Computed values

Ge2Si3C5 [P3m1]; PBEsol; volume 11 Å³ per atom